Calculated properties

## adsorbate-free TiN(100) paired with non-crystalline Al2O3 bearing 7.2 OH per square nanometre, initial uptake of WCl5 with no inhibitor, P_prec = 10 Pa
transition-state theory on r²SCAN+rVV10 (no better than guessing on published processes) results
remark: this method missed its lab check on sticking probabilities; first steps on ideal surfaces, not a film's selectivity; one patch of a glass that a learned potential made; the slab has a lower form; this approach missed its lab check on selectivity; uptake on TiN(100) may be too high
log10 of the uptake rate on TiN(100) over that on Al2O3 at 250 °C: 0.0
log10 of the uptake rate on TiN(100) over that on Al2O3 at 400 °C: 0.0
log10 of the uptake rate on TiN(100) over that on Al2O3 at 550 °C: 0.0